Compound	Space group	Case	Method	Remark	Result
gas-phase ligand-exchange product complex for Co(acac)2 + BCl3 → Co(acac)Cl + BCl2OC(CH3)(CHC(CH3)(O))	-	quartet; acac: acetylacetonate	ωB97M-V//ωB97X-D3(BJ)	not checked against measurements	enthalpy relative to the separated reactants at 298 K -153.6 kJ/mol
a-GaZnO (Ga:Zn = 1:2)	-	O atom (neighbours Zn at 1.91 Å (which has 4 O), Zn at 1.96 Å (3 O), Zn at 2.00 Å (4 O), Zn at 2.14 Å (4 O); 2.91 Å from the defect) at an O vacancy (charge +2; the missing O was bonded to 3 Zn; nearest metals Zn at 1.8 Å, Zn at 1.9 Å, Ga at 3.0 Å, Ga at 3.1 Å and Ga at 3.2 Å), broadened by 1 eV, energy scale aligned to the experimental peak of ZnO	LAK with a full core hole on r2SCAN geometries	not checked against measurements; a learned potential made the glass; includes a lasting rearrangement of the glass	O K-edge absorption cross section at the 1st of 4 peaks 1.27 Mb; oxygen K-edge photoabsorption cross section at peak 2 of 4 0.60 Mb; O K-edge NEXAFS cross section at the 3rd of 4 maxima 0.54 Mb; cross section at the 4th of 4 maxima in the O K-edge XANES 0.50 Mb
monoclinic ZrO2	No. 14	Ge–N complex (Ge(Zr)–N(O)), ground-state configuration in each charge state	HSE06 hybrid DFT	it may have changed its form; not checked against measurements	change in defect formation energy at -2% biaxial strain in the (001) plane for charge state -1, with the Fermi level at the VBM -183 meV
Ti2CN	I41/amd	Cr migration by the vacancy mechanism, an ordered alloy, on Ti's site, paired with a vacancy of Ti	RPBE on r2SCAN geometries	not checked against measurements	solute–vacancy binding energy (positive = attractive) 0.16 eV
shorted capacitor of monoclinic (P21/c) ZrO2 (001) between Ni(001) electrodes	-	film of 8 cation layers held to the polar phase's cell, 2-fold axis a along the polar phase's long axis, face-centred cubic Ni in-plane strained to the film, abrupt, single domain	RPBE on r2SCAN+rVV10 geometries	not checked against measurements	energy difference ΔE with respect to the equivalent polar-film capacitor -118 meV per formula unit; part of the energy relative to the polar capacitor that comes from the two interfaces and the field -0.45 J/m2
*CH2C(CH)O → *CH2C(C)O + *H on the Al/Ru-terminated RuAl(110) facet	-	-	RPBE//rev-vdW-DF2	-	intrinsic activation energy of the surface step, from the adsorbed reactant 0.79 eV
amorphous phase of Ta3N5	-	one triplet O2 molecule, lowest-energy site in one cell, centered 2.54 Å from the nearest atom of the pristine glass, shortest contact O–Ta 2.36 Å	PBE0-D3(BJ) on r2SCAN+rVV10 geometries	not checked against measurements; a learned potential made the glass; bonds of the glass change; the search can miss sites where the gas takes an electron or reacts; for the intact gas, which may also react with the glass; the gas is partly an ion, which semilocal DFT favours; some of the gas's spin passes to the glass	solution energy (relative to the free gas, negative if bound) 1.01 eV
single Si vacancy in the near-interface region of Al2O3 on (001)-oriented Si	-	0.4 Å into the Si from interface 2, the lower (001) face of Si against Al2O3, at a site bonded to 2 O + 2 Si	HSE06 hybrid DFT	one site in one model; its rebonding leaves an atom further out short of a bond	integrated spin density in charge state +2 0.00 μ_B; min. O-Si distance across vacancy (charge state +2) 1.75 Å
a-HfO2/1L-MoS2 heterostructure	-	O vacancy (charge 0; 5.1 Å into the amorphous HfO2 from the interface; nearest its centre are Hf at 2.0 Å, Hf at 2.1 Å and Hf at 2.2 Å) in a stack	PBEsol on HSE06+D3(BJ) geometries	atoms' shifts narrowly missed their lab check; one small model of the interface	Hf 4f ΔBE due to the defect (initial state, single atom, r = 2.0 Å from the defect centre) -0.21 eV; Hf 4f ΔBE due to the defect (initial state, single atom, r = 2.1 Å from the defect centre) -0.20 eV; Hf 4f ΔBE due to the defect (initial state, single atom, r = 2.2 Å from the defect centre) -0.09 eV; Hf 4f ΔBE due to the defect (initial state, single atom, r = 2.3 Å from the defect centre) -0.19 eV; O 1s ΔBE due to the defect (initial state, single atom, r = 2.3 Å from the defect centre) 0.19 eV; initial-state ΔBE(O 1s) due to the defect (avg. of 2 atoms, 2.5 Å from defect center) 0.17 eV
reaction Si(CH2CH2CF3)(CH3)2-OSiH3 + HF2⁻ (aqueous Si–O cleavage, cluster model for silylated oxides or low-k films)	-	3 additional explicit H₂O, etchant at 1 mol L⁻¹, alternative pathway (direct, no adduct) rather than the lowest found	ωB97M-V/SMD//B3LYP-D4	this method missed its lab check	activation free energy at 25 °C (largest rise from the reactants or any earlier minimum) 88.9 kJ/mol
Ge(100)(2×1)-Br, one Br atop each dimer atom	-	etch step (*Ge)2(*GeBr)GeBr + Cl(g) → (*Ge)2GeBrCl + *GeBr• (Cl• breaking the Ge-Ge dimer bond), 1.28 nm² surface cell	HSE06-D3(BJ)//r2SCAN+rVV10 with a ωB97M-V cluster correction	r2SCAN+rVV10 missed its lab check on barriers; a barrierless path may exist; semilocal DFT tends to lower or remove radicals' barriers	activation barrier in the reverse direction 0.31 eV
gaseous Ga(EtCp)Me2	-	name: (ethylcyclopentadienyl)dimethylgallium	G0W0@ωB97X-D3(BJ)//ωB97X-D3(BJ)	not checked against measurements	ionization energy of occupied level 20, counted from the highest, degenerate levels grouped 25.3 eV; ionization energy of occupied level 21, counted from the highest, degenerate levels grouped 25.3 eV; ionization energy of occupied level 22, counted from the highest, degenerate levels grouped 26.6 eV
third transition state in the aqueous cleavage of the Si-O bond of Si(NH2)3-OSiH3 (a cluster model of silicon oxynitride) by two HF	-	3 further explicit waters, etchant at 1 mol/L, its parts already together, associative path; at this point: Si-F forms	B3LYP-D4/C-PCM	-	Si(central)–O(leaving) bond length 1.668 Å; magnitude of the imaginary wavenumber 48 cm-1; internuclear distance of the nascent Si–F bond 2.801 Å; entering group–reaction centre–leaving group angle 77 deg
additional Cl atom in a-Ta50N32O18	-	in one cell, at the highest saddle of the easiest endless path, with nearby atoms Ta 2.32, Ta 2.43, N 2.53, N 2.54, Ta 2.68, Ta 2.78 Å away	r2SCAN meta-GGA	a learned potential made the glass; no mode is imaginary here, as the unstable one also moves the host	vibration frequency of the softest of the three chlorine modes in a static host 192 cm-1; rigid-host ν_vib(Cl) for the middle of the three modes 282 cm-1; highest of the three normal-mode frequencies of chlorine in a rigid host 436 cm-1
gaseous Hf(OMe)4(NCMe)	-	name: (acetonitrile)tetramethoxohafnium	binary-encounter-Bethe (BEB) theory on G0W0 levels//ωB97X-D3(BJ)	not checked against measurements	Maxwellian EII rate coefficient at kT_e = 2 eV 8.7e-16 m³/s; Maxwellian EII rate coefficient at kT_e = 3 eV 6.6e-15 m³/s; Maxwellian EII rate coefficient at kT_e = 5 eV 4.2e-14 m³/s; Maxwellian EII rate coefficient at kT_e = 10 eV 2.1e-13 m³/s
wurtzite AlN	P63mc	Ge on Al's site next to S on N's site, in its lowest form at each charge	HSE06 hybrid DFT	the pair may not be bound; not checked against measurements	trap level E_t − E_v (2+/0) 3.87 eV; dε(+2/0)/dP, referenced to the VBM 14 meV/GPa; pressure coefficient of the (+2/0) transition level relative to the conduction band, as depth below the CBM 30 meV/GPa